First-principles data

We ran HSE on Co3MnN4 (I-42m) and found that its calculated band gap is 0.00 eV.
When Li3Ba2NbN4 (C2/c) is calculated with HSE, the calculated band gap is 3.42 eV.
We ran HSE on CsAg(BF4)2 (R-3) and found that its calculated band gap is 6.04 eV.
When ordered BaTe0.75Se0.25 (Pmmm) is calculated with HSE, the calculated band gap is 2.33 eV.
We ran r²SCAN on Hf2TcRu (Fm-3m) and found that its calculated band gap is 0.00 eV.
We ran r²SCAN on Ti5Ga11 (P4mm) and found that its calculated band gap is 0.00 eV.
We ran r²SCAN on CaCuAgGa2 (I-4m2) and found that its calculated band gap is 0.00 eV.
We ran HSE on Na3Bi3PaSe8 (R-3m) and found that its calculated band gap is 1.51 eV.
We ran HSE on Fr3TcO4 (Pmn2_1) and found that its calculated band gap is 1.52 eV.
When GdAg3Br6 (C2) is calculated with HSE, the calculated band gap is 3.29 eV.
When TlCuF5 (C2/c) is calculated with r²SCAN, the calculated band gap is 1.16 eV.
We ran r²SCAN on ZrRh6Ge4 (P-6m2) and found that its calculated band gap is 0.00 eV.
We ran HSE on AuCr3O8 (C2/m) and found that its calculated band gap is 2.21 eV.
When NiCuZnGa (F-43m) is calculated with r²SCAN, the calculated band gap is 0.00 eV.
We ran HSE on K3Fe2(PO4)3 (C2/c) and found that its calculated band gap is 3.82 eV.
When Rb7N12Cl (R-3) is calculated with HSE, the calculated band gap is 1.15 eV.